Compound & Space group & System & Theory & Remark & Result \\
\hline
NaBC & P63/mmc & +3% biaxial strain in the (0001) plane & LDA & - & lowest zone-center optical phonon frequency (negative if imaginary) 159.7 cm-1; mean high-frequency relative permittivity 9.058; static refractive index n(0) averaged over directions 3.010 \\
NiCu2In4 & R-3m & - & HSE06 & - & lowest zone-center optical phonon frequency (negative if imaginary) 71.55 cm-1 \\
PbGeP2 & I-42d & - & r2SCAN & - & lowest zone-center optical phonon frequency (negative if imaginary) 47.77 cm-1 \\
magnesium cyanamide (MgCN2) & I-4m2 & - & r2SCAN & - & lowest zone-center optical phonon frequency (negative if imaginary) 177.8 cm-1; mean high-frequency relative permittivity 2.714; static refractive index n(0) averaged over directions 1.647; ne − no 0.418 \\
Au2Cu2SnSb & I4mm & under biaxial strain of -1% in the (001) plane & PBEsol & - & lowest zone-center optical phonon frequency (negative if imaginary) 38.58 cm-1 \\
IrRhPt10 & C2/m & under biaxial strain of +1.5% in the (001) plane & PET-MAD-S 1.6 (machine-learned potential) & - & lowest zone-center optical phonon frequency (negative if imaginary) 81.41 cm-1 \\
SrZrPd2 & P4/mmm & -1% biaxial strain in the (001) plane & r2SCAN & - & lowest zone-center optical phonon frequency (negative if imaginary) 64.36 cm-1 \\
Ge7Si3 & R3m & - & Tersoff (force field) & - & lowest zone-center optical phonon frequency (negative if imaginary) 65.60 cm-1 \\
GeSiCSn & Cc & at 5 GPa & PET-OMAD-S (machine-learned potential) & - & lowest zone-center optical phonon frequency (negative if imaginary) 96.72 cm-1 \\
MgAlGaSnAs4 & I-4 & under 2 GPa & MACE-MPA-0 (machine-learned potential) & - & lowest zone-center optical phonon frequency (negative if imaginary) 68.95 cm-1 \\
B2 cobalt aluminide & Pm-3m & under biaxial strain of +3% in the (111) plane & HSE06 & - & lowest zone-center optical phonon frequency (negative if imaginary) 291.3 cm-1 \\
NaRbBi2Se4 & C2 & - & SevenNet-0 (machine-learned potential) & - & lowest zone-center optical phonon frequency (negative if imaginary) -28.65 cm-1 \\
Cs2GeCl5I & I4mm & - & r2SCAN+D3(BJ) & - & lowest zone-center optical phonon frequency (negative if imaginary) 43.66 cm-1; mean high-frequency relative permittivity 3.184; static refractive index n(0) averaged over directions 1.784 \\
PtCl3I & C2/m & under biaxial strain of +2.4% in the (001) plane & r2SCAN+D3(BJ) & doubtful: this method may have relaxed the cell to another structure than the given one & lowest zone-center optical phonon frequency (negative if imaginary) 53.06 cm-1 \\
molybdenum phosphide (MoP) & I41md & - & BEEF-vdW & - & lowest zone-center optical phonon frequency (negative if imaginary) 146.2 cm-1 \\
Cd5Hg3S8 & P3m1 & under biaxial strain of -1% in the (0001) plane & HSE06 & - & lowest zone-center optical phonon frequency (negative if imaginary) 17.06 cm-1 \\
Ta4W & R-3m & -4.5% [11-20] uniaxial strain, lateral dimensions fixed & HSE06 & - & lowest zone-center optical phonon frequency (negative if imaginary) 136.0 cm-1 \\
K2PtSe2 & Immm & - & r2SCAN & - & lowest zone-center optical phonon frequency (negative if imaginary) 65.39 cm-1; mean high-frequency relative permittivity 5.505; static refractive index n(0) averaged over directions 2.346 \\
Ti2TaCu & P4/mmm & - & PET-OMat-S (machine-learned potential) & - & lowest zone-center optical phonon frequency (negative if imaginary) 123.1 cm-1 \\
B4P2AsSb & P3m1 & - & r2SCAN & - & lowest zone-center optical phonon frequency (negative if imaginary) 101.1 cm-1 \\
Pt2S2SeTe & Pm & sheared by +2.25% between the [010] and [100] axes & r2SCAN+D3(BJ) & - & lowest zone-center optical phonon frequency (negative if imaginary) 97.90 cm-1 \\
Tl2NaRhF6 & Fm-3m & - & PET-OMAD-S (machine-learned potential) & - & lowest zone-center optical phonon frequency (negative if imaginary) 24.23 cm-1 \\
stannite Cu2ZnSiTe4 & - & under 6 GPa & PBEsol & - & lowest zone-center optical phonon frequency (negative if imaginary) 39.28 cm-1 \\
TiPt2In & P4/mmm & - & PET-MAD-S 1.6 (machine-learned potential) & - & lowest zone-center optical phonon frequency (negative if imaginary) 48.68 cm-1 \\
Y2LuAlS6 & R3 & on the lattice of Y2ScAlS6 & PBEsol & - & lowest zone-center optical phonon frequency (negative if imaginary) 81.70 cm-1; mean high-frequency relative permittivity 7.107; static refractive index n(0) averaged over directions 2.666; ne − no -0.018 \\
silver dicyanamide (AgC2N3) & Cmcm & - & MACE-MPA-0+D3(BJ) (machine-learned potential) & doubtful: it relaxed to a cell whose proportions differ from the given one's by over 8% & lowest zone-center optical phonon frequency (negative if imaginary) 16.94 cm-1 \\
Pt2SSe3 & P-3m1 & - & BEEF-vdW & doubtful: it relaxed to a cell whose proportions differ from the given one's by over 8% & lowest zone-center optical phonon frequency (negative if imaginary) 83.50 cm-1 \\
CuVO3 & Cm & - & PBEsol & - & lowest zone-center optical phonon frequency (negative if imaginary) 101.9 cm-1 \\
Ca2CuO4 & I4/mmm & cell parameters taken from Sr2CuO4 & MACE-MPA-0 (machine-learned potential) & - & lowest zone-center optical phonon frequency (negative if imaginary) -49.21 cm-1 \\
SrGe4O9 & C2 & - & rigid-ion Morse (force field) & - & lowest zone-center optical phonon frequency (negative if imaginary) 51.46 cm-1 \\
IrPt5 & C2/m & - & PBEsol & - & lowest zone-center optical phonon frequency (negative if imaginary) 77.37 cm-1 \\
Hf3SSe4Te & P3m1 & - & rVV10 & - & lowest zone-center optical phonon frequency (negative if imaginary) 17.88 cm-1 \\